Calculated properties

scalar-relativistic PBE0 predicts that an isolated H⁰–Ir⁰ atom pair (lowest electronic state found, unrestricted calculation) (remark: unlike r2SCAN's) has a N_α − N_β at R = 0.6 Å of 2, a N_α − N_β at R = 0.7 Å of 2 and a N_α − N_β at R = 0.8 Å of 2.
scalar-relativistic ωB97M-V gives an isolated pair of neutral Bi atoms (lowest electronic state found, spin-unrestricted) (remark: unlike r2SCAN's) a N_α − N_β at R = 0.7 Å of 4.